Simulation summary

HSEsol run on B1 TaC, +4.5% uniaxial strain along [110] finished: density of states within about 0.2 eV of the Fermi energy = 0.255 states/eV per atom, mean magnitude of the group velocity on the Fermi surface = 11.53 10⁵ m/s, uniaxial stress (+ tensile, − compressive) = 22.74 GPa
PBEsol run on SrMgZn2Ga (No. 44) finished: density of states within about 0.2 eV of the Fermi energy = 0.535 states/eV per atom, GH = 23.01 GPa, E_Hill = 59.62 GPa, Drude plasma energy ħω_p averaged over directions = 5.788 eV, product of resistivity and electron mean free path, averaged over directions = 10.94 10⁻¹⁶ Ω m², ν_VRH = 0.296
r2SCAN run on CaAu2InS4 (I-42m) finished: density of states within about 0.2 eV of the Fermi energy = 0.130 states/eV per atom
r²SCAN+D3(BJ) run on Y4Sb2S3 (No. 164) finished: density of states within about 0.2 eV of the Fermi energy = 0.099 states/eV per atom